Task: estimate the r²SCAN+U result for Al3CoO6 (No. 146).
Answer: calculated band-gap energy 3.4 eV

Q: What does our DFT code (PBEsol) give for MgO: MgO with 4 H added and 1 Mg removed, in charge state +2, structure 9e74d9?
A: The E − E_initial is -1.36 eV.

Q: What does PBEsol give for KNa2VO4 (I-42m)?
A: The average volume per atom is 15 A^3/atom.

Task: estimate the PBE result for the LuPt(110) surface (No. 63).
Answer: γ_surf 1.3 J/m^2

Task: estimate the r²SCAN result for Cu3MgScSe4 (No. 215).
Answer: average volume per atom 22 A^3/atom

Q: What does VASP (PBEsol) give for 4H-SiC with aluminum doping of 10^20.1 cm⁻³ for a growth temperature of 1425 °C and an anion share of 1?
A: The log10 p (cm^-3) is 19.57, the log10 of the compensating charge concentration in cm⁻³ is 15.68 and the chemical-potential supersaturation is 0.147 eV.

Q: What does G0W0 from r²SCAN give for O4SiTh (No. 141)?
A: The bandgap calculated with G0W0 is 8.76 eV.

Q: What does PBEsol give for the point defect H_i in B6Ni2Tb (No. 65) (remark: 4f moments left out)?
A: The H binding energy (one added atom) is -0.70 eV, the ΔV_rel(H_i) is 2.0 Å^3 and the M_tot(host cell + one H atom) − M_tot(host cell) is 0.00 Bohr magnetons.